Simulation summary

Q: What does HSEsol give for the (001) face of ordered Si0.5Ge0.5 (space group Pmma) (hydrogen-terminated film, 16.6 Å thick)?
A: The calculated energy band gap is 1.42 eV.
In experiments on Si0.5Ge0.5 (alloy, amorphous), the optical gap is 1.45 eV (film, hydrogenated a-Si,Ge:H, about 50 at.% Ge, glow discharge, Tauc plot).

Task: estimate the GGA-PBEsol result for the (001) face of ordered Hf0.5Ti0.5O2 (space group P21) (slab thickness = 10.1 Å).
Answer: calculated energy band gap 2.67 eV
In the lab, Hf0.5Ti0.5O2 (orthorhombic, Pbcn) shows an optical gap of 3.42 eV (film, annealed, indirect allowed transition, XPS Hf:Ti 0.38:0.62, optical absorption).

Task: estimate the GGA-PBE result for Zn3SeS2 (space group Imm2).
Answer: calculated energy band gap 1.61 eV

Task: estimate the HSE06@PBE result for InAl2Ga3N6 (space group P1).
Answer: calculated energy band gap 3.28 eV